Compound & Case & Method & Remark & Average initial-state W 4f BE shift due to the defect for 2 atoms 2.1 Å from its center [eV] & W 4f ΔBE due to the defect (initial state, single atom, r = 2.2 Å from the defect centre) [eV] & Al 2p ΔBE due to the defect (initial state, single atom, r = 2.2 Å from the defect centre) [eV] & Initial-state O 1s core-level shift (CLS) in binding energy due to the defect for a single atom at 2.7 Å from its centre (lower in value of 2 inequivalent sites there) [eV] & Defect-induced ΔE_B(O 1s) (initial state, averaged over 2 atoms 2.7 Å from the defect center, higher of 2 distinct values there) [eV] & Initial-state O 1s core-level shift (CLS) in binding energy due to the defect for a single atom at 2.8 Å from its centre (lower in value of 2 inequivalent sites there) [eV] \\
\hline
amorphous Al2O3 between W(110) electrodes with 6.2 more O per nm² & interstitial O (1.4 Å outside the electrode's outer plane; nearest its centre are O at 0.0 Å, W at 2.1 Å and W at 2.1 Å) in a stack & PBEsol on r2SCAN geometries & atoms' shifts narrowly missed their lab check; one small model of the interface; the stack has a lower, rebuilt form & 0.25 & 0.34 & -0.10 & -0.32 & 0.04 & -0.11 \\